First-principles data

the gas-phase reaction SnCl(OiPr)3 → SnCl(OiPr)2 + OiPr was studied in a collision-limit estimate on CCSD(T)//PBE0-D3(BJ) (remark: not checked against measurements), where its log10 of the upper limit to the high-pressure-limit rate constant (s⁻¹) at 200 °C equals -15.7, its log10 of the upper limit to the high-pressure-limit rate constant (s⁻¹) at 300 °C equals -9.3 and its log10 of the upper limit to the high-pressure-limit rate constant (s⁻¹) at 400 °C equals -4.7.